DFT results

formula & system & method & remark & barrier to permeation (highest point of the easiest path through the glass, relative to the free gas) [eV] & barrier to diffusion (highest point of the easiest path through the glass, relative to the lowest site) [eV] \\
\hline
non-crystalline SiO$_2$ of normal mass density from a bond-switching simulation & one Kr atom, at one supercell's bottleneck, ringed by 7 Si and 7 O atoms and centred 2.27 Å from the nearest atom of the empty host, with a closest Kr–O contact of 2.65 Å & PBE0-D3(BJ) on r2SCAN+rVV10 geometries & the same calculation in r2SCAN+rVV10 missed its lab check on average over such films; the glass is a bond-switching model & 1.40 & 1.73 \\
porous carbon-doped oxide (SiCOH) with a methyl-to-silicon ratio of 2:3 (Si$_{27}$C$_{18}$O$_{45}$H$_{54}$ supercell) & one Ar atom, one amorphous cell, at the diffusion path's bottleneck, nearest atom 2.94 Å from its center in the gas-free matrix, minimum penetrant–matrix distance Ar–H 2.98 Å & PBE0-D3(BJ) on r2SCAN+rVV10 geometries & not checked against measurements; the glass is a bond-switching model & -0.13 & 0.06 \\